DFT results

tetragonal intermetallic SrPt2In2 (space group #139) by PET-OMat-S (machine-learned potential) -> bulk modulus 78 GPa